* anti-NiAs-type RhB: RPBE + Boltzmann transport with electron-phonon scattering (remark: the same calculation in r2SCAN missed its lab check) electron-phonon resistivity at 295 K along [100] 9.54 μΩ·cm, c-axis phonon-limited resistivity at 295 K 6.38 μΩ·cm, phonon-limited resistivity 3/Tr(σ) at 295 K 8.18 μΩ·cm, electron mean free path λ at 295 K, from the ρλ product and the phonon-limited resistivity 22.9 nm
* LiMg2Ga (Fm-3m): RPBE + Boltzmann transport with electron-phonon scattering (remark: the same calculation in r2SCAN missed its lab check) intrinsic (phonon-limited) resistivity ρ at 295 K 24.6 μΩ·cm, electron mean free path λ at 295 K, from the ρλ product and the phonon-limited resistivity 7.38 nm
* Ca2MgPd2 (Immm): r2SCAN+SOC + Boltzmann transport (remark: the same calculation in r2SCAN missed its lab check) electron-phonon resistivity at 295 K along [100] 6.15 μΩ·cm, electron-phonon resistivity at 295 K along [010] 7.32 μΩ·cm, c-axis phonon-limited resistivity at 295 K 8.88 μΩ·cm, directionally averaged electron-phonon resistivity at 295 K 7.28 μΩ·cm
* B2 ScRh: r2SCAN + Boltzmann transport with electron-phonon scattering (remark: this method missed its lab check; may not be converged) intrinsic (phonon-limited) resistivity ρ at 295 K 3.62 μΩ·cm, electron mean free path λ at 295 K, from the ρλ product and the phonon-limited resistivity 48.1 nm
* NaTl-type LiZn (Fd-3m): PBEsol + Boltzmann transport with electron-phonon scattering (remark: the same calculation in r2SCAN missed its lab check) intrinsic (phonon-limited) resistivity ρ at 295 K 7.07 μΩ·cm, electron mean free path λ at 295 K, from the ρλ product and the phonon-limited resistivity 11.8 nm
* Pt₅AgSi (P4/mmm): PBEsol + Boltzmann transport (remark: the same calculation in r2SCAN missed its lab check) electron-phonon resistivity at 295 K along [100] 11.6 μΩ·cm, c-axis phonon-limited resistivity at 295 K 14.8 μΩ·cm, directionally averaged electron-phonon resistivity at 295 K 12.5 μΩ·cm
* B31 RhSi: PBEsol + Boltzmann transport (remark: the same calculation in r2SCAN missed its lab check) electron-phonon resistivity at 295 K along [100] 263 μΩ·cm, electron-phonon resistivity at 295 K along [010] 29.1 μΩ·cm, c-axis phonon-limited resistivity at 295 K 66.0 μΩ·cm, directionally averaged electron-phonon resistivity at 295 K 56.3 μΩ·cm
* InNbS2 (P-6m2): RPBE + Boltzmann transport with electron-phonon scattering (remark: the same calculation in r2SCAN missed its lab check) electron-phonon resistivity at 295 K along [100] 50.7 μΩ·cm, c-axis phonon-limited resistivity at 295 K 71.0 μΩ·cm, phonon-limited resistivity 3/Tr(σ) at 295 K 56.0 μΩ·cm, electron mean free path λ at 295 K, from the ρλ product and the phonon-limited resistivity 4.11 nm
* HfNi₃ (P6₃/mmc): r2SCAN + Boltzmann transport with electron-phonon scattering (remark: this method missed its lab check) electron-phonon resistivity at 295 K along [100] 20.9 μΩ·cm, c-axis phonon-limited resistivity at 295 K 13.3 μΩ·cm, phonon-limited resistivity 3/Tr(σ) at 295 K 17.5 μΩ·cm, electron mean free path λ at 295 K, from the ρλ product and the phonon-limited resistivity 22.2 nm
* 1T-CoTe₂: PBEsol + Boltzmann transport with electron-phonon scattering (remark: the same calculation in r2SCAN missed its lab check; without dispersion, so weakly bound layers or chains may lie too far apart) electron-phonon resistivity at 295 K along [100] 18.5 μΩ·cm, c-axis phonon-limited resistivity at 295 K 41.5 μΩ·cm, phonon-limited resistivity 3/Tr(σ) at 295 K 22.7 μΩ·cm, electron mean free path λ at 295 K, from the ρλ product and the phonon-limited resistivity 6.09 nm
* ZrSi₂ (Cmcm), axes c < a < b: r2SCAN + Boltzmann transport with electron-phonon scattering (remark: this method missed its lab check) electron-phonon resistivity at 295 K along [100] 14.4 μΩ·cm, electron-phonon resistivity at 295 K along [010] 33.5 μΩ·cm, c-axis phonon-limited resistivity at 295 K 12.1 μΩ·cm, phonon-limited resistivity 3/Tr(σ) at 295 K 16.5 μΩ·cm, electron mean free path λ at 295 K, from the ρλ product and the phonon-limited resistivity 14.3 nm
* L12 ZrRh₃: r2SCAN+SOC + Boltzmann transport (remark: the same calculation in r2SCAN missed its lab check) intrinsic (phonon-limited) resistivity ρ at 295 K 12.0 μΩ·cm, intrinsic (phonon-limited) resistivity ρ at 373 K 15.3 μΩ·cm, intrinsic (phonon-limited) resistivity ρ at 673 K 27.6 μΩ·cm
* fluorite-type PtSn2 (Fm-3m): PBEsol + Boltzmann transport with electron-phonon scattering (remark: the same calculation in r2SCAN missed its lab check) intrinsic (phonon-limited) resistivity ρ at 295 K 11.6 μΩ·cm, electron mean free path λ at 295 K, from the ρλ product and the phonon-limited resistivity 12.0 nm
* hcp Mg: RPBE + Boltzmann transport with electron-phonon scattering electron-phonon resistivity at 295 K along [100] 4.31 μΩ·cm, c-axis phonon-limited resistivity at 295 K 3.61 μΩ·cm, phonon-limited resistivity 3/Tr(σ) at 295 K 4.05 μΩ·cm, electron mean free path λ at 295 K, from the ρλ product and the phonon-limited resistivity 23.8 nm
* tetragonal WSi₂ (I4/mmm): PBEsol + Boltzmann transport (remark: the same calculation in r2SCAN missed its lab check) electron-phonon resistivity at 295 K along [100] 12.9 μΩ·cm, c-axis phonon-limited resistivity at 295 K 8.61 μΩ·cm, directionally averaged electron-phonon resistivity at 295 K 11.0 μΩ·cm
* hcp Ca: PBEsol + Boltzmann transport electron-phonon resistivity at 295 K along [100] 9.03 μΩ·cm, c-axis phonon-limited resistivity at 295 K 7.42 μΩ·cm, directionally averaged electron-phonon resistivity at 295 K 8.42 μΩ·cm
* ZrCu₂P₂ (P3̄m1): r2SCAN + Boltzmann transport with electron-phonon scattering (remark: this method missed its lab check) electron-phonon resistivity at 295 K along [100] 27.5 μΩ·cm, c-axis phonon-limited resistivity at 295 K 16.3 μΩ·cm, phonon-limited resistivity 3/Tr(σ) at 295 K 22.3 μΩ·cm, electron mean free path λ at 295 K, from the ρλ product and the phonon-limited resistivity 18.9 nm
* Au₃Cd (Pm3̄m): PBEsol + Boltzmann transport with electron-phonon scattering (remark: the same calculation in r2SCAN missed its lab check) intrinsic (phonon-limited) resistivity ρ at 295 K 5.62 μΩ·cm, electron mean free path λ at 295 K, from the ρλ product and the phonon-limited resistivity 15.8 nm
* NiSi (Pmmn), with the a axis shorter than b: r2SCAN + Boltzmann transport (remark: this method missed its lab check) electron-phonon resistivity at 295 K along [100] 11.4 μΩ·cm, electron-phonon resistivity at 295 K along [010] 10.9 μΩ·cm, c-axis phonon-limited resistivity at 295 K 6.81 μΩ·cm, directionally averaged electron-phonon resistivity at 295 K 9.20 μΩ·cm
* ZrNi₂Si₂ (I4/mmm): r2SCAN + Boltzmann transport (remark: this method missed its lab check) electron-phonon resistivity at 295 K along [100] 15.8 μΩ·cm, c-axis phonon-limited resistivity at 295 K 8.58 μΩ·cm, directionally averaged electron-phonon resistivity at 295 K 12.4 μΩ·cm
* hcp Ru (P63/mmc): r2SCAN + Boltzmann transport with electron-phonon scattering electron-phonon resistivity at 295 K along [100] 7.01 μΩ·cm, c-axis phonon-limited resistivity at 295 K 5.39 μΩ·cm, phonon-limited resistivity 3/Tr(σ) at 295 K 6.37 μΩ·cm, electron mean free path λ at 295 K, from the ρλ product and the phonon-limited resistivity 7.24 nm
* YRu₂Si₂ (I4/mmm): r2SCAN+SOC + Boltzmann transport (remark: the same calculation in r2SCAN missed its lab check) electron-phonon resistivity at 295 K along [100] 18.6 μΩ·cm, c-axis phonon-limited resistivity at 295 K 11.2 μΩ·cm, directionally averaged electron-phonon resistivity at 295 K 15.2 μΩ·cm
* BaAg₅ (P6/mmm): r2SCAN+SOC + Boltzmann transport (remark: the same calculation in r2SCAN missed its lab check) electron-phonon resistivity at 295 K along [100] 39.9 μΩ·cm, c-axis phonon-limited resistivity at 295 K 12.9 μΩ·cm, directionally averaged electron-phonon resistivity at 295 K 23.5 μΩ·cm
* CrP₂ (C2/m), axes b < c < a: r2SCAN + Boltzmann transport with electron-phonon scattering (remark: this method missed its lab check) phonon-limited resistivity 3/Tr(σ) at 295 K 46.4 μΩ·cm, electron mean free path λ at 295 K, from the ρλ product and the phonon-limited resistivity 7.55 nm
* L12 Ni₃Ge: r2SCAN + Boltzmann transport with electron-phonon scattering (remark: this method missed its lab check) intrinsic (phonon-limited) resistivity ρ at 295 K 36.3 μΩ·cm, electron mean free path λ at 295 K, from the ρλ product and the phonon-limited resistivity 6.98 nm
* Li2PtGa (F-43m): r2SCAN + Boltzmann transport with electron-phonon scattering (remark: this method missed its lab check) intrinsic (phonon-limited) resistivity ρ at 295 K 8.53 μΩ·cm, electron mean free path λ at 295 K, from the ρλ product and the phonon-limited resistivity 10.1 nm
* rock-salt ScSb: RPBE + Boltzmann transport with electron-phonon scattering (remark: the same calculation in r2SCAN missed its lab check; without dispersion, so weakly bound layers or chains may lie too far apart) intrinsic (phonon-limited) resistivity ρ at 295 K 18.3 μΩ·cm, electron mean free path λ at 295 K, from the ρλ product and the phonon-limited resistivity 24.2 nm
* B2 MgAg: RPBE + Boltzmann transport with electron-phonon scattering (remark: the same calculation in r2SCAN missed its lab check) intrinsic (phonon-limited) resistivity ρ at 295 K 3.94 μΩ·cm, electron mean free path λ at 295 K, from the ρλ product and the phonon-limited resistivity 24.0 nm
* Ta3B4 (Immm), axes a < b < c: r2SCAN + Boltzmann transport with electron-phonon scattering (remark: this method missed its lab check) electron-phonon resistivity at 295 K along [100] 7.64 μΩ·cm, electron-phonon resistivity at 295 K along [010] 10.1 μΩ·cm, c-axis phonon-limited resistivity at 295 K 11.2 μΩ·cm, phonon-limited resistivity 3/Tr(σ) at 295 K 9.40 μΩ·cm, electron mean free path λ at 295 K, from the ρλ product and the phonon-limited resistivity 11.3 nm
* HgTl (Pm3̄m): PBEsol + Boltzmann transport with electron-phonon scattering (remark: the same calculation in r2SCAN missed its lab check; the phonons aren't converged) intrinsic (phonon-limited) resistivity ρ at 295 K 33.9 μΩ·cm, electron mean free path λ at 295 K, from the ρλ product and the phonon-limited resistivity 2.48 nm
* CaPd5 (P6/mmm): r2SCAN+SOC + Boltzmann transport (remark: the same calculation in r2SCAN missed its lab check) electron-phonon resistivity at 295 K along [100] 23.9 μΩ·cm, c-axis phonon-limited resistivity at 295 K 16.9 μΩ·cm, directionally averaged electron-phonon resistivity at 295 K 21.0 μΩ·cm
* YCo₂Si₂ (I4/mmm): r2SCAN + Boltzmann transport (remark: this method missed its lab check) electron-phonon resistivity at 295 K along [100] 16.3 μΩ·cm, c-axis phonon-limited resistivity at 295 K 7.89 μΩ·cm, directionally averaged electron-phonon resistivity at 295 K 12.0 μΩ·cm